Calculated properties

[r2SCAN meta-GGA] CdSiP2 (Pna21): mass per unit volume = 3.94 g/cm3, energy relative to competing phases = -111 meV/atom, E_coh = 3.41 eV atom⁻¹; vs experimental value: CdSiP2 (chalcopyrite, I-42d): density 4 g/cm³
[r2SCAN+rVV10] KNbB2O6 (Pmn2_1, No. 31), ISPIN = 1: mass per unit volume = 3.13 g/cm3, E_coh = 6.43 eV atom⁻¹
[r2SCAN+rVV10] SbB3O6 (C2): mass per unit volume = 3.89 g/cm3, energy relative to competing phases = -23 meV/atom, E_coh = 6.20 eV atom⁻¹
[r2SCAN meta-GGA] TbTl7 (P4/mmm, No. 123): mass per unit volume = 11.63 g/cm3, density of states at the Fermi level = 0.521 per eV per atom
[BEEF-vdW] Ca4N (P-3m1): mass per unit volume = 1.87 g/cm3, density of states at the Fermi level = 0.59 per eV per atom
[r2SCAN meta-GGA] K2ReH9 (P-62m): mass per unit volume = 3.15 g/cm3, energy relative to competing phases = -109 meV/atom, E_coh = 2.85 eV atom⁻¹; vs experimental value: density 3.07 g/cm³
[r2SCAN meta-GGA] TiCo2Rh (P4/mmm, No. 123), ISPIN = 1: mass per unit volume = 9.21 g/cm3, E_coh = 5.14 eV atom⁻¹, density of states at the Fermi level = 0.975 per eV per atom
[r2SCAN meta-GGA] CsLa(SO4)2 (P21/c): mass per unit volume = 4.07 g/cm3, energy relative to competing phases = -45 meV/atom, E_coh = 5.07 eV atom⁻¹; vs experimental value: density 4.13 g/cm³ (monoclinic, calculated from X-ray cell)
[r2SCAN meta-GGA] Re2B3 (R-3m, No. 166): mass per unit volume = 13.95 g/cm3, energy relative to competing phases = 146 meV/atom, E_coh = 7.01 eV atom⁻¹, density of states at the Fermi level = 0.38 per eV per atom
[r2SCAN meta-GGA] Nb2CoB2 (P4/mbm, No. 127): mass per unit volume = 7.81 g/cm3, E_coh = 6.66 eV atom⁻¹, density of states at the Fermi level = 0.306 per eV per atom
[r2SCAN meta-GGA] Pt2NiGe (P4/mmm, No. 123): mass per unit volume = 15.61 g/cm3, energy relative to competing phases = 61 meV/atom, E_coh = 5.24 eV atom⁻¹, density of states at the Fermi level = 0.25 per eV per atom
[r2SCAN+rVV10] Cs6HTe2F (Fm-3m, No. 225): mass per unit volume = 4.56 g/cm3, energy relative to competing phases = 1 meV/atom, E_coh = 2.72 eV atom⁻¹